Simulation summary

Cr3Ni3Pd intermetallic [I4/mmm] by r²SCAN → formation energy -0.01 eV/atom
potassium gold telluride KAuTe [Pmma] by r2SCAN+rVV10 → crystallographic density Dx 6.13 g/cc, atomisation energy per atom 3.13 eV/atom
NiAlAsSe [P3m1] by r2SCAN+rVV10 → net spin moment 0.00 Bohr magnetons per atom
GaGe2As [I-42d] by r2SCAN+rVV10 → formation energy -0.05 eV/atom
rubidium silver iron fluoride RbAgFeF6 [Imma] by r2SCAN+U → net spin moment 0.00 Bohr magnetons per atom
CoAl2 intermetallic [P-1], treated as non-magnetic by r²SCAN → V/N 13.0 Å³/atom
Co6Al19 [C2/m] by r²SCAN → V/N 14.2 Å³/atom
Zn2Sb2S5 [Pm] by r2SCAN+rVV10 → net spin moment 0.00 Bohr magnetons per atom
Ga3SbTe3 [R3m] by r2SCAN+rVV10 → shear modulus 25 GPa, Young modulus 62 GPa
Y3AlSb4 [Amm2] by r2SCAN+rVV10 → formation energy -0.94 eV/atom
strontium cadmium hafnium oxide SrCdHf2O6 [Pmc2_1] by r²SCAN → net spin moment 0.00 Bohr magnetons per atom
tantalum boride Ta7B2 [C2/m] by r²SCAN → V/N 15.4 Å³/atom
hexagonal MnPtGa, (10-13) face by r²SCAN → WF 4.31 eV
nickel indium carbide NiIn4C2 [P-3], treated as non-magnetic by r²SCAN → V/N 19.2 Å³/atom
Cr4Pd intermetallic [I4/m] by optB86b-vdW → V/N 12.6 Å³/atom
Sc2Mn5 intermetallic [C2] by r²SCAN → net spin moment 0.00 Bohr magnetons per atom
lanthanum scandium indium nitride LaSc3InN5 [P1] by r²SCAN → formation energy -1.55 eV/atom
MnCo2Ir intermetallic [Cmcm] by r²SCAN → V/N 12.7 Å³/atom
MgVSiO4 [Imma], (013) face by r2SCAN+U (remark: may be polar) → surface energy σ 1.47 J m-2
Mg2Be2ON2 [R-3m] by r2SCAN+rVV10 → incompressibility 190 GPa
TiGaSn intermetallic [P4/nmm] by r²SCAN (remark: the magnetic order is undecided) → net spin moment 0.11 Bohr magnetons per atom
Mn6WO12 [R-3], (10-10) surface by r²SCAN → surface energy σ 0.71 J m-2
Ta2RhZn intermetallic [P4/nmm] by r²SCAN → V/N 15.8 Å³/atom
Ru3O8 [P21/c] by r²SCAN → incompressibility 142 GPa